We ran PBE on NbMoB4 in Immm (remark: doubtful: it includes the strain energy of another functional's geometry) and found that its formation enthalpy is -0.5 eV/atom.
We ran WC on InAlO3 in C2/m (remark: doubtful: it includes the strain energy of another functional's geometry) and found that its formation enthalpy is -2.3 eV/atom.
When La4Zr3O12 in R-3 is calculated with PBEsol, the formation enthalpy is -3.5 eV/atom.
When Pb3Cd2S3Te2 in R3m is calculated with PBEsol, the formation enthalpy is -0.4 eV/atom.
We ran MACE-MPA-0+D3(BJ) (machine-learned potential) on SrPbZr2O6 in P4mm and found that its formation enthalpy is -3.0 eV/atom.
We ran r2SCAN on ordered Co2Hf0.5Zr0.5SiGe in Amm2 (remark: doubtful: it includes the strain energy of another functional's geometry) and found that its formation enthalpy is -0.6 eV/atom.
When Ni2PI in Cm is calculated with SevenNet-0 (machine-learned potential), the formation enthalpy is -0.3 eV/atom.
We ran r²SCAN+D3(BJ) on Al2InGa3P6 in Cm (remark: doubtful: it includes the strain energy of another functional's geometry) and found that its formation enthalpy is -0.3 eV/atom.